We ran RPBE ΔSCF on r²SCAN+rVV10 geometries on a surface Ru atom (bonded to 9 Ru, and to N of the adsorbate; 1.2 Å below the adsorbate-free surface's top heavy atom) beside intact adsorbed MeNH2 on Ru(0001)-(2×2) with 0.25 ML of O in hcp sites (adsorbate coverage of 0.99 per nm²) (remark: its lab check passed, but had no case like this) and found that its core-level Ru 3d5/2 binding energy (from the Fermi level, calibrated to one measured line) is 279.74 eV and its core-level Ru 3d5/2 binding-energy shift (relative to the substrate's own line) is -0.26 eV.